Calculated properties

A Hf atom (in C12H15Hf; bonded to H and 10 C, and to O of the surface) of the adsorbed product of the step O-Hf(MeCp)2(OMe)* → O-HfH(MeCp)2* + H2C=O (earlier: Hf(MeCp)2Me(OMe) binds at O-H and loses Me as CH4) on hydroxylated α-cristobalite SiO₂(101) (single silanols, 4.9 OH/nm²) (adsorbate coverage of 0.61 per nm²) was studied in PBEsol ΔSCF on r2SCAN+rVV10 geometries (remark: not checked against measurements; the product may have lower forms; less sure for a transition metal in a compound), where its core-level Hf 4f7/2 binding-energy shift (relative to Hf bonded to O and 11 C in gaseous Hf(MeCp)2Me(OMe)) equals 0.67 eV.
Within PBEsol ΔSCF on r2SCAN+rVV10 geometries, a surface Hf atom (bonded to 6 O, and to Cl of the adsorbate; 1.4 Å below the adsorbate-free surface's top heavy atom) beside reacted MoOCl4 (split into Cl3MoO (on O) and Cl (on Hf)) on amorphous HfO2 with 6.7 OH per nm² (coverage 0.84 per nm²) (remark: its lab check passed, but had no case like this; one small patch, and a learned potential made the glass; other products may be lower; less sure for a transition metal in a compound) is found to have a Hf 4f7/2 CLS relative to the substrate component of 0.69 eV.
A Hf atom (in Cl3Hf; bonded to 3 Cl, and to 2 F and O of the surface) of reacted HfCl4 (split into Cl3Hf (on F and O) and Cl (on Al)) on F-terminated amorphous Al₂O₃ (7.2 F nm⁻²) (adsorbate coverage of 0.90 per nm²) was studied in HSE06 ΔSCF on r2SCAN+rVV10 geometries (remark: not checked against measurements; one small patch, and a learned potential made the glass; the surface is metastable, as it has a lower form; other products may be lower; less sure for a transition metal in a compound), where its ΔEB(Hf 4f7/2) relative to Hf bound to 4 Cl in HfCl₄(g) equals -0.24 eV.
Within r2SCAN ΔSCF on r2SCAN+rVV10 geometries, a Hf atom (in Cl3Hf; bonded to 3 Cl, and to Si of the surface) of the adsorbed product of the step Si-H* + HfCl4 → Si-HfCl3* + HCl on H-terminated Si(100)-(2×1) (one H per dimer atom) (adsorbate coverage of 0.85 per nm²) (remark: not checked against measurements; the product may have lower forms; less sure, as electrons probably drifted into a level that the hole pulls down; less sure for a transition metal in a compound) is found to have a ΔEB(Hf 4f7/2) relative to Hf bound to 4 Cl in HfCl₄(g) of -2.64 eV and a Hf 4f7/2 BE shift due to final-state effects, referenced to Hf with 4 bonded Cl neighbors in HfCl₄ vapor of -2.19 eV.
A Hf atom (in C6H18HfN3; bonded to 3 N, and to P of the surface) of the adsorbed product of the step Hf(NMe2)4 → Hf(NMe2)3* + NMe2* on bare, unpassivated (110) InP (adsorbate coverage of 0.68 per nm²) was studied in HSE06 ΔSCF on r2SCAN+rVV10 geometries (remark: not checked against measurements; the product may have lower forms; less sure for a transition metal in a compound), where its Hf 4f7/2 CLS (reference: Hf bonded to 4 N in gas-phase TDMAHf) equals 0.66 eV.
Within RPBE ΔSCF on r2SCAN+rVV10 geometries, a Hf atom (bonded to 4 Cl, and to 2 Ru of the surface) of intact adsorbed HfCl4 on bare Ru(0001) (coverage 0.99 per nm²) (remark: not checked against measurements; less sure for a transition metal in a compound) is found to have a Hf 4f7/2 BE shift from Hf with 4 bonded Cl neighbors in HfCl₄ vapor (WF of the adsorbate-free surface added) of -3.61 eV.
Within HSE06 ΔSCF on r2SCAN+rVV10 geometries, a Hf atom (in C6H18HfN3; bonded to 3 N, and to 2 N of the surface) of the adsorbed product of the step N-H* + Hf(NMe2)4 → N-Hf(NMe2)3* + HNMe2 on NH₂- and NH-covered beta-phase Si₃N₄(10-10) (4.5 and 4.5 per nm², respectively) (adsorbate coverage of 0.76 per nm²) (remark: not checked against measurements; the product may have lower forms; less sure for a transition metal in a compound) is found to have a Hf 4f7/2 CLS (reference: Hf bonded to 4 N in gas-phase TDMAHf) of -0.95 eV.
A Hf atom (bonded to 3 N and 5 C, and to 2 O of the surface) of intact adsorbed HfCp(NMe2)3 on Mo(110) surface with a 1/2 ML (2×1) oxygen overlayer in threefold sites (adsorbate coverage of 0.89 per nm²) was studied in RPBE ΔSCF on r2SCAN+rVV10 geometries (remark: not checked against measurements; at best metastable, as a reacted form is lower; less sure for a transition metal in a compound), where its core-level Hf 4f7/2 binding-energy shift (relative to Hf bonded to 3 N and 5 C in gaseous HfCp(NMe2)3, after adding the adsorbate-free surface's work function) equals 0.88 eV.